Calculated properties

compound  space group  system  theory  remark  result
PtAl$_{2}$  Fm$\bar{3}$m, no. 225  Ar bound to the Pt vacancy, Ar at a site neighboring 8 Al  DFT (r2SCAN)  -  minimum Ar-Al distance 3.09 Å; Ar offset from the closest perfect-lattice Pt position (a vacancy) 0.00 Å
clean 2×1-reconstructed Si(001) surface  -  band of the twist of SiH2 bonded to C and Si (mixed with the antisymmetric Si-C stretch of C bonded to four Si; one mode per cell) at the reacting site after the step Si2H6(g) → Si2H5* + H* (at the two atoms of one dimer (bare Si and bare C)), A$_{cell}$ = 2.4 nm²  r2SCAN+rVV10  not checked against measurements; the product may have lower forms  IR intensity per cell with the field normal to the surface 0.9 km/mol